Computed values

When BiInO4 (space group P2/c) (at 300 K) is calculated with r²SCAN, the lattice thermal conductivity κL is 11 W/m-K, the isotopically pure κph is 11 W/m-K, the lattice thermal conductivity κL for 100 nm grains is 6.7 W/m-K, the lattice contribution to the thermal diffusivity is 4.5 mm²/s, the isochoric volumetric heat capacity is 2.51 MJ/(m³ K) and the heat-capacity-weighted anharmonic linewidth-to-frequency ratio in percent is 1.2.

We ran r²SCAN on LiOsF6 (space group R-3) (at 300 K) and found that its lattice contribution to the thermal conductivity parallel to a is 1.6 W/m-K, its b-axis lattice thermal conductivity is 1.6 W/m-K and its lattice thermal conductivity along the c axis is 1.9 W/m-K.

When CaMn(BO3)2 (space group R-3) (at 600 K) is calculated with r²SCAN+U, the lattice contribution to the thermal conductivity parallel to a is 7.9 W/m-K, the b-axis lattice thermal conductivity is 7.9 W/m-K and the lattice thermal conductivity along the c axis is 4.1 W/m-K.

When CrMo2Se4S2 (space group Pc) (at 600 K) is calculated with r²SCAN+rVV10 (remark: metallic, and in good metals electrons carry most of the heat; the lattice part leaves out scattering by electrons, so may be too high), the lattice contribution to the thermal conductivity parallel to a is 0.83 W/m-K, the b-axis lattice thermal conductivity is 23 W/m-K and the lattice thermal conductivity along the c axis is 22 W/m-K.

We ran r²SCAN on BeSnAsP (space group Cc) (at 600 K) and found that its lattice contribution to the thermal conductivity parallel to a is 12 W/m-K, its b-axis lattice thermal conductivity is 12 W/m-K and its lattice thermal conductivity along the c axis is 12 W/m-K.

When Ba3Sc2H2O5 (space group I4/mmm) (at 300 K) is calculated with r²SCAN, the lattice thermal conductivity κL is 6.3 W/m-K, the isotopically pure κph is 6.3 W/m-K, the lattice thermal conductivity κL for 100 nm grains is 3.7 W/m-K, the lattice contribution to the thermal diffusivity is 3.2 mm²/s, the isochoric volumetric heat capacity is 1.99 MJ/(m³ K) and the heat-capacity-weighted anharmonic linewidth-to-frequency ratio in percent is 2.3.

We ran r²SCAN+U on TiVF6 (space group R-3) (at 600 K) and found that its lattice contribution to the thermal conductivity parallel to a is 2.9 W/m-K, its b-axis lattice thermal conductivity is 2.9 W/m-K and its lattice thermal conductivity along the c axis is 3.8 W/m-K.

We ran r²SCAN on Pt3In2 (space group P63/mmc) (at 300 K) (remark: metallic, and in good metals electrons carry most of the heat; the lattice part leaves out scattering by electrons, so may be too high) and found that its lattice contribution to the thermal conductivity parallel to a is 2.7 W/m-K, its b-axis lattice thermal conductivity is 2.7 W/m-K and its lattice thermal conductivity along the c axis is 1.9 W/m-K.

We ran r²SCAN on La4NS3Cl3 (space group P6_3mc) (at 300 K) and found that its lattice contribution to the thermal conductivity parallel to a is 0.77 W/m-K, its b-axis lattice thermal conductivity is 0.77 W/m-K and its lattice thermal conductivity along the c axis is 1.2 W/m-K.

When EuAl2Se4 (space group Cccm) (at 600 K) is calculated with r²SCAN+rVV10, the lattice contribution to the thermal conductivity parallel to a is 1.9 W/m-K, the b-axis lattice thermal conductivity is 0.91 W/m-K and the lattice thermal conductivity along the c axis is 0.88 W/m-K.

When barium aluminum sulfide (space group P4/nbm) (at 300 K) is calculated with r²SCAN+rVV10, the lattice contribution to the thermal conductivity parallel to a is 2.8 W/m-K, the b-axis lattice thermal conductivity is 2.8 W/m-K and the lattice thermal conductivity along the c axis is 12 W/m-K.

When K2NiO2 (space group I4/mmm) (at 300 K) is calculated with r²SCAN+U, the lattice thermal conductivity κL is 3.8 W/m-K, the isotopically pure κph is 3.8 W/m-K, the lattice thermal conductivity κL for 100 nm grains is 3.0 W/m-K, the lattice contribution to the thermal diffusivity is 2.1 mm²/s, the isochoric volumetric heat capacity is 1.84 MJ/(m³ K) and the heat-capacity-weighted anharmonic linewidth-to-frequency ratio in percent is 3.9.

When SnP2Se6 (space group R3) (at 600 K) is calculated with r²SCAN+rVV10, the lattice contribution to the thermal conductivity parallel to a is 1.4 W/m-K, the b-axis lattice thermal conductivity is 1.4 W/m-K and the lattice thermal conductivity along the c axis is 0.42 W/m-K.

When Na2Zn(SeO4)2·2H2O (space group P-1) (at 300 K) is calculated with r²SCAN, the lattice contribution to the thermal conductivity parallel to a is 2.0 W/m-K, the b-axis lattice thermal conductivity is 1.6 W/m-K and the lattice thermal conductivity along the c axis is 1.2 W/m-K.

When Sr2B2O5 (space group P21/c) (at 300 K) is calculated with r²SCAN, the lattice thermal conductivity κL is 2.3 W/m-K, the isotopically pure κph is 2.3 W/m-K, the lattice thermal conductivity κL for 100 nm grains is 1.7 W/m-K, the lattice contribution to the thermal diffusivity is 1.1 mm²/s, the isochoric volumetric heat capacity is 2.02 MJ/(m³ K) and the heat-capacity-weighted anharmonic linewidth-to-frequency ratio in percent is 3.0.

We ran r²SCAN+U on Bi12FeO20 (space group I222) (at 300 K) and found that its lattice thermal conductivity κL is 0.87 W/m-K, its isotopically pure κph is 0.87 W/m-K, its lattice thermal conductivity κL for 100 nm grains is 0.83 W/m-K, its lattice contribution to the thermal diffusivity is 0.40 mm²/s, its isochoric volumetric heat capacity is 2.18 MJ/(m³ K) and its heat-capacity-weighted anharmonic linewidth-to-frequency ratio in percent is 7.5.